HSE06 run on (001)-oriented LiVSi2O6 surface (space group C2/c), 9.9 Å thick layer finished: conduction band minimum below the vacuum level = 4.2 eV
HSE06 run on Au8Ag, (110) film, slab thickness ca. 12 Å, Miller indices {100} in the underlying cubic lattice, Cu substitution at the outermost Au positions finished: N(E) within ~0.2 eV of E_F = 0.254 states/eV per atom